Task: estimate the HSE06-D3(BJ)//r2SCAN+rVV10 result for the reaction Sn(C2H5)* + F* + C2H6(g) → Sn(C2H5)2* + HF(g) at a top Sn atom (originally bonded to 6 F) on SnF4(001) (1.65 nm² surface cell) (remark: not checked against measurements; a state may be metastable).
Answer: reaction energy ΔE for taking up the ligand 1.78 eV

Task: estimate the RPBE//r2SCAN+rVV10 result for the reaction Ga* + F* + HBr(g) → GaBr* + HF(g) at a top Ga atom (originally bonded to 6 F) on hexacoordinate site on the (01-12) face of GaF3 (2.01 nm² surface cell) (remark: not checked against measurements).
Answer: reaction energy ΔE for taking up the ligand -0.21 eV